r2SCAN ΔSCF run on amorphous In-Ga-O with In:Ga = 1:5, Ga atom (neighbours O at 1.83, 1.84 and 1.85 Å; H at 1.63 Å; nearest metal Ga at 2.75 Å; 1.63 Å from the defect) at an O vacancy holding one H (charge +1; as H on metal; the missing O was bonded to 3 Ga; nearest metals Ga at 1.8 Å, Ga at 1.8 Å, Ga at 2.2 Å, Ga at 3.5 Å and Ga at 3.9 Å) (remark: not checked against measurements; a learned potential made the glass; without the cell's charged background, about 0.2 eV higher per unit of positive charge) finished: Ga 2p core-level binding energy shift relative to the Ga average in the defect-free film = 0.32 eV
ωB97X-D3(BJ) run on the gas-phase reaction HfCpCl3 + Si(NH2)4 → Hf(NH2)CpCl2 + SiCl(NH2)3, second reactant: a molecular model of an amino group; surface modeled: silicon nitride finished: Hf–N internuclear separation for the new bond in the first-listed product = 2.02 Å, Hf–N Mayer bond order in the first product (new bond) = 1.19, Hirshfeld partial charge on the Hf atom of the first product = 0.59 e, d(Si–Cl) of the new bond in the second product = 2.07 Å, Si–Cl Mayer bond order in the second product (new bond) = 1.10, partial atomic charge of silicon in the second product (Hirshfeld method) = 0.44 e
TASK run on interstitial H near the interface of SiO2 on Si(001) under 1.5% biaxial compression, amorphous SiO2 layer, 0.5 Å away from interface 1, bonded to 1 silicon atom(s) when the charge is +1 and 1 when it is -1 (remark: one site in one model; shallow levels aren't counted) finished: thermodynamically stable charge state across the entire band gap of Si = 1 e
DFT (r2SCAN) run on amorphous 5:1:3 indium-gallium-zinc oxide, O atom (bonded to 2 In and 2 Zn; 3.69 Å from the defect) at an O vacancy (charge +2; the missing O was bonded to 2 In and 1 Zn; nearest metals Zn at 2.0 Å, In at 2.4 Å, In at 2.5 Å, In at 3.4 Å and In at 3.5 Å) (remark: not checked against measurements; a learned potential made the glass; without the cell's charged background, about 0.2 eV higher per unit of positive charge; with the core hole its sign may differ) finished: O 1s binding energy shift in the initial-state approximation, relative to the O mean in the pristine film = 0.46 eV, initial-state oxygen 1s core-electron binding energy minus that of the same atom without the defect = 0.04 eV
transition-state theory on optB88-vdW//r2SCAN+rVV10 run on bare (110) face of molybdenum, reaction MoO2Cl2 → MoO2Cl2* (between the inhibitors) at a full inhibitor layer of C6H6 (bound by C6H6 → C6H5* + ½ H2; 2.6 per nm²), 1.54 nm² surface unit cell, gas-phase pressure of 10 Pa (remark: not checked against measurements; from a constrained structure, not a true saddle; the inhibitors move aside, over an unknown barrier; the top may be a constrained point on the way into the layer; with estimated vibrations) finished: log10[k(400 °C)/s⁻¹] for the adsorbed precursor state reacting = 9.1
HSE06 + Boltzmann transport with a constant mean free path run on Rh3CaB2 (P6/mmm, No. 191), structure optimized with r2SCAN (remark: not checked against measurements) finished: transverse orbital magnetoresistance Δρ/ρ at Bλ = 100 T nm (averaged over three axes) = 1.7 %, transverse orbital magnetoresistance Δρ/ρ at Bλ = 1000 T nm (averaged over three axes) = 44 %, orbital Δρ/ρ (B ∥ I, three-axis average, Bℓ = 100 T nm) = 0.33 %, orbital Δρ/ρ (B ∥ I, three-axis average, Bℓ = 1000 T nm) = 8.5 %
PBE0-D3(BJ)//ωB97X-D3(BJ) run on gaseous SiH2(NHMe2), name: (dimethylamine)dihydridosilicon (remark: not checked against measurements; the ion is at best metastable; a dipole-bound anion wouldn't show in this basis) finished: adiabatic EA (anion relaxes to weakly associated fragments) = 0.09 eV
r2SCAN ΔSCF on r2SCAN+rVV10 geometries run on OH/4H-SiC(0001) (1 OH on every top-layer Si), F atom (bonded to B; accepting an H bond from O; one of 2 alike) of intact adsorbed BF3, adsorbed at an areal density of 1.02/nm² (remark: not checked against measurements; an idealized termination) finished: F 1s core-level shift (CLS) from the line of F bound to B in gas-phase BF3 = -3.65 eV, F 1s XPS shift due to initial-state effects, relative to B-bound F in BF3 vapor = -1.80 eV, final-state effect on the F 1s core-electron binding energy shift from F bonded to B in gaseous BF3 = -1.85 eV
r2SCAN+rVV10 run on OH-terminated anatase TiO2(001) with 4.7 terminal OH groups per nm², reaction O-H* + SiCl4 → O-SiCl3* + HCl (first ligand exchange), A = 1.28 nm² per surface cell (remark: this method missed its lab check on barriers; a lower path may exist; a more strongly bound state lies off this path; the saddle covers only part of the step) finished: Ea from the adsorbed state = 0.70 eV, ΔE‡_overall, largest rise from any state to a subsequent one, desorption step included = 0.70 eV
DFT (r2SCAN) run on phosphorus substituting for cobalt at the B20 CoSi(001)–O-terminated α-quartz SiO2(0001) coincidence interface, substitutional solute on the Co sublattice at 1.6 Å from the interfacial plane, 1.54 nm² per solute, 8:7 supercell matching, rotation 0°, in-plane strain in SiO2 of 2.9% and 1.8% (remark: not checked against measurements; an idealized interface, with no sites tried inside the SiO2; the partner has distorted; the host has moments that may be an artifact; the interface was relaxed in a higher electronic state) finished: ΔE_seg from a substitutional site in bulk CoSi (negative = attractive) = -3.93 eV
hybrid DFT (HSE06) run on HfZrO4 (Cmmm), Na on Zr's site finished: most positive stable charge state = 1 e, q_min (lowest stable charge state) = -3 e
RPBE//rev-vdW-DF2 run on adsorbed SiFI2 on Ni/Si-terminated NiSi(111) (remark: the same calculation in rev-vdW-DF2 missed its lab check) finished: formation energy relative to HF(g), SiH4(g), HI(g) and H2(g) = -2.76 eV
DFT (PBEsol) run on lone Rh adatom on an Ru-doped Rh(111) surface (1/4 of top-layer sites substituted) (remark: the added element's arrangement is assumed) finished: nearest-neighbor Rh distance at the saddle point of the minimum-barrier hop = 2.40 Å, adatom z coordinate at the saddle point of the easiest hop, with the clean surface's topmost atom at z = 0 = 1.92 Å, Bader charge at the transition state of the lowest-barrier hop = 0.00 e, magnitude of the adatom's Hirshfeld spin moment at the transition state of the lowest-barrier hop = 0.00 Bohr magnetons
LAK ΔSCF on r2SCAN geometries run on amorphous InGaZnO4 (cooled at 3 K/ps), O atom (of a hydroxyl; neighbours Ga at 1.87 Å (which has 4 O), Zn at 2.01 Å (4 O); H at 0.969 Å; 0.97 Å from the defect) at interstitial H (charge -1; as a hydroxyl; nearest metals Ga at 2.4 Å, Zn at 2.5 Å, Zn at 2.9 Å, Zn at 2.9 Å and Ga at 3.1 Å) (remark: a learned potential made the glass; metals trap two of the electrons, and in HSE06 such forms are almost never as stable as charge +1; without the cell's charged background, about 0.2 eV higher per unit of positive charge) finished: O 1s core-level binding energy shift relative to the O average in the defect-free film = 1.92 eV
DFT (r2SCAN) run on Σ53 (6-41)[11-2] symmetric tilt grain boundary in diamond-cubic Si (remark: not checked against measurements; may depend on the cell's size) finished: EGB = 0.552 J m-2, V_exc/A = 0.06 Å
r2SCAN+rVV10 run on amorphous SiOCN network in which 11% of the atoms are hydrogen (simulation cell Si40O40N18C10H14), reaction Si-C + H2O → Si-OH + H-C of one molecule with one Si-C bond, at one 1.86 Å bond picked as typical, with the attacked Si bonded to 2 O, 1 N and 1 C, and the leaving C to 2 H and 2 Si at angles of 109°, 110° and 112° to the bond, before the molecule comes (remark: the glass is a bond-switching model) finished: Bader atomic charge Q of the attacked silicon centre = 3.12 e, net atomic charge of the leaving C from Bader analysis = -1.48 e
scalar-relativistic Hartree-Fock run on neutral Na atom interacting with a neutral Ca atom in vacuum, lowest-lying state found, central collision (b = 0), energy in the centre-of-mass frame (remark: not checked against measurements) finished: distance of closest approach r0 at E = 1000 eV = 0.4073 Å, distance of closest approach r0 at E = 3000 eV = 0.247 Å
r2SCAN on r2SCAN+rVV10 geometries run on (101) face of alpha-cristobalite SiO2 carrying 4.9 hydroxyls per square nanometre as single silanols, O atom (in CH4AlO; bonded to H and Al; accepting an H bond from O) of the adsorbed product of the step O-AlMe2* + H2O → O-AlMe(OH)* + CH4 (earlier: AlMe3 monomer binds at O-H and loses Me as CH4), adsorbed at an areal density of 0.61/nm² (remark: the product may have lower forms) finished: Bader charge on O in the ground state = -1.45 e, final-state partial charge on O from Bader analysis, including the charge of the core hole = -0.82 e, screening electrons gained by the adsorbate with the core hole (Bader count, which overstates charge transfer) = 0.12
RPBE//rev-vdW-DF2 run on decomposition of surface-bound HCOO to surface-bound CO2 and hydrogen adatom on Ir(111) (remark: not checked against measurements) finished: surface reaction energy ΔE, each adsorbate in its own cell = -0.28 eV
binary-encounter-Bethe (BEB) theory on Hartree-Fock orbitals with an ωB97M-V threshold run on gaseous Rh(CO), name: carbonylrhodium (remark: not checked against measurements; Hartree-Fock's electronic state may differ from DFT's) finished: electron-impact total ionization cross section (TICS) at 8 eV = 0.00977 Å², electron-impact total ionization cross section (TICS) at 10 eV = 0.265 Å², electron-impact total ionization cross section (TICS) at 12 eV = 0.859 Å², electron-impact total ionization cross section (TICS) at 15 eV = 1.92 Å², electron-impact total ionization cross section (TICS) at 20 eV = 3.55 Å², electron-impact total ionization cross section (TICS) at 30 eV = 5.99 Å²
ωB97M(2)//PBE0-D3(BJ) run on gas-phase reaction Ti(NEtMe)4 → Ti(NHMe)(NEtMe)3 + C2H4 (remark: not checked against measurements) finished: HTS − H_reactants at 298 K, single step = 268.5 kJ mol⁻¹
PBE0-D3(BJ)//ωB97X-D3(BJ) run on gaseous FeF(CO)4, name: tetracarbonylfluoroiron (remark: not checked against measurements; the double hybrid and the other functionals disagree) finished: adiabatic electron affinity Eea = 2.28 eV, vertical detachment energy of the anion = 3.17 eV
a collision-limit estimate on CCSD(T)//PBE0-D3(BJ) with Lindemann falloff run on gas-phase reaction CHCCHCCF2 → CHCCCCF2 + H (remark: not checked against measurements) finished: log₁₀ kub (s⁻¹), upper bound at T = 300 °C and p(N2) = 100 Pa = -14.8
ωB97M-V//ωB97X-D3(BJ) run on gas-phase dissociation Ir(EtCp)⁺ → Ir⁺ + EtCp (remark: not checked against measurements; includes a large, rough spin-orbit shift; a ground state's spin is unsure) finished: dissociation energy D_0 = 5.58 eV